Computed values

* LaCuS₂ (P2₁/c, no. 14): r²SCAN with the gap of HSE06, with independent particles highest principal refractive index at 1310 nm 2.84
* ZnCN2 (I-42d): r²SCAN with the gap of HSE06, with independent particles highest principal refractive index at 1310 nm 2.15
* MgTiN₂ (R-3m, no. 166): r²SCAN with the gap of HSE06, with independent particles highest principal refractive index at 1310 nm 3.16
* Sr₄Se₃S (R-3m, no. 166): r²SCAN with the gap of HSE06, with independent particles highest principal refractive index at 1310 nm 2.15
* AgInTeS (I2₁2₁2₁, no. 24), gap: G0W0, wavelength: 1310, height: 262: r²SCAN with the gap of G₀W₀@r²SCAN, with independent particles highest principal refractive index at 1310 nm 2.83
* CuAlTeS (I2₁2₁2₁, no. 24): r²SCAN with the gap of HSE06, with independent particles highest principal refractive index at 1310 nm 2.67
* Ba₂Cu₂S₃ (C2/m, no. 12): r²SCAN with the gap of HSE06, with independent particles highest principal refractive index at 1310 nm 2.59